DFT results

Q: What does one-shot HSE06 on r²SCAN+rVV10 orbitals and geometries give for a free-standing (201) slab of antipolar orthorhombic (Pbca) HfO2 with 8 cation layers (indexed with a = 10.0 Å, b = 5.2 Å, c = 5.0 Å, coverage of 3 H2O per 74 Å² on each surface) (remark: not checked against measurements)?
A: The formation energy relative to monoclinic P21/c bulk and gas-phase H2O at 0 K is 198.5 meV per cation and the E_rel of the parent crystal (reference: bulk monoclinic P21/c) is 56.9 meV per cation.

Task: estimate the r2SCAN meta-GGA result for C on Al's site next to La on Al's site in α-Al2O3 [R-3c] (in its lowest form at each charge) (remark: not checked against measurements).
Answer: charge-state transition level (1+/2+) referenced to the VBM 0.54 eV, shift per unit pressure of the (+2/+1) defect level measured from the valence band edge, E_T − E_V 4 meV/GPa and d[E_C − ε(+2/+1)]/dP 46 meV/GPa

Q: What does r²SCAN+rVV10 give for a surface O atom (bonded to H and Si, and to In of the adsorbate; donating an H bond to N; level with the adsorbate-free surface's top heavy atom) beside intact adsorbed InMe3 on β-Si3N4(0001) surface with 6.0 OH and 6.0 NH groups per nm² (surface coverage 0.67 nm⁻²) (remark: the surface is metastable, as it has a lower form)?
A: The bonded O–H distance is 0.99 Å, the bonded O–Si distance is 1.65 Å, the O(surface)-In(adsorbate) bond distance is 2.40 Å and the H-to-acceptor separation in the H bond donated to nitrogen is 1.78 Å.

Task: estimate the r²SCAN+rVV10 result for one hafnium atom on free-standing monolayer 1H-WSe2 with a vacancy of one tungsten and three of its selenium neighbours (cut from the upper face) (remark: not checked against measurements; the atom falls into the opening, which then holds it; a hop in from further out wasn't calculated; leaving the opening costs more).
Answer: top-to-bottom penetration barrier (E_b) from the as-landed adsorbed state 0.00 eV and activation energy for passing through the sheet from below, starting from the landing site 0.00 eV

Q: What does HSE06 hybrid DFT give for an O atom (bonded to 1 Ga at 1.82 Å and 2 Zn at 1.84 to 1.93 Å; 4.4 Å from the defect's centre; 1.3 Å into the amorphous InGa3Zn2O8 from the interface) at an O vacancy with added N (charge -1; 1.0 Å into the amorphous HfO2 from the interface) in a stack of amorphous InGa3Zn2O8 with an amorphous HfO2 overlayer (remark: one small model of the interface)?
A: The q_IAO(O) in the ground state is -1.15 e.

Task: estimate the r²SCAN+rVV10//rev-vdW-DF2 result for the conversion of Al(CH3CH(CH2)CH3)(acac)* to Al(acac)* plus CH3CH(CH2)CH3* on a RuAl(110) slab with a mixed Al/Ru top layer (acac: acetylacetonate) (remark: the same calculation in rev-vdW-DF2 missed its lab check; the slab's lower magnetic state isn't used).
Answer: transition-state energy relative to the adsorbed reactant 1.18 eV

Q: What does r2SCAN meta-GGA give for an O atom (neighbours Ga at 1.80 Å (which has 4 O), Ga at 1.85 Å (4 O), In at 2.24 Å (6 O); 1.92 Å from the defect) at an O vacancy (charge +2; the missing O was bonded to 3 Ga; nearest metals Ga at 2.2 Å, Ga at 2.5 Å, Ga at 2.6 Å, Ga at 2.8 Å and Ga at 3.1 Å) in amorphous In-Ga mixed oxide with a molar In-to-Ga ratio of 2:1 (remark: not checked against measurements; a learned potential made the glass; the structure isn't a minimum in HSE06; without the cell's charged background, about 0.2 eV higher per unit of positive charge; with the core hole its sign may differ)?
A: The O 1s binding energy shift without final-state effects, relative to the O average in the defect-free film is 0.18 eV and the defect-induced initial-state shift in the O 1s binding energy of the same atom is 0.67 eV.

Q: What does LAK on r²SCAN geometries give for an O atom (bonded to 3 In and 1 Ga at 1.91 to 2.49 Å) in amorphous In-Ga mixed oxide with a molar In-to-Ga ratio of 3:1 (pristine, quenched model 6) (remark: such values missed their lab check; a learned potential made the glass)?
A: The ¹⁷O C_Q is -0.97 MHz.